Calculations on an interstitial lithium atom next to a beryllium atom occupying a gallium lattice site in beta-gallium oxide (charge 0, on the Ga site with 4 O at 1.84 to 1.87 Å, atom: Be with 3 O at 1.55 to 1.59 Å and 1 Li at 2.27 Å, part of the defect) with DFT-r2SCAN yield a ground-state q_Bader(Be) of 1.72 e.
Calculations on a germanium atom occupying a gallium lattice site next to a beryllium atom occupying a gallium lattice site in gallium nitride (charge 0, atom: Be with 4 N at 1.79 to 1.93 Å, part of the defect) with DFT-r2SCAN yield a ground-state q_Bader(Be) of 1.71 e.
With DFT-r2SCAN, we obtain for a substitutional beryllium impurity in niobium in Im-3m, #229 a Be Bader charge of -0.13 e, a magnetic moment on the Be atom of 0 Bohr magnetons, a relaxation volume ΔV_rel of -7.2 Å³ and a minimum Be-Nb distance of 2.81 Å.
Calculations on beryllium diffusing interstitially in titanium nitride in Fm-3m, #225 with DFT-r2SCAN yield a Bader charge on Be at the saddle point of 1.58 e, a m_Be at the TS of 0 Bohr magnetons, a relaxation volume at the saddle point of 10.9 Å³ and a nearest beryllium-nitrogen distance at the transition state of 1.52 Å.
With DFT-r2SCAN, we obtain for beryllium diffusing interstitially in ditungsten nitride in I4_1/amd, #141 a Bader charge on Be at the saddle point of 1.20 e, a m_Be at the TS of 0 Bohr magnetons, a relaxation volume at the saddle point of 15.4 Å³ and a nearest beryllium-nitrogen distance at the transition state of 1.61 Å.
With DFT-r2SCAN, we obtain for a vacancy on the nitrogen sublattice next to a beryllium atom occupying a boron lattice site in c-boron nitride (charge +2, atom: Be with 3 N at 1.57 to 1.58 Å, part of the defect) a ground-state q_Bader(Be) of 1.66 e.